Q: What does DFT (r2SCAN) give for rhombohedral ZnSn(BO3)2 (space group R-3) (at 600 kelvin)?
A: The size of cubic forces relative to harmonic forces in per cent for classical thermal motion is 18, the four-phonon percentage of the total scattering rate of heat-carrying phonons is 14 and the 100 × κ_C/(κ_P + κ_C) is 9.

Task: estimate the r2SCAN+rVV10 result for tetragonal zinc indium selenide (space group I-4) (at 300 kelvin).
Answer: size of cubic forces relative to harmonic forces in per cent for classical thermal motion 19, four-phonon percentage of the total scattering rate of heat-carrying phonons 10 and 100 × κ_C/(κ_P + κ_C) 1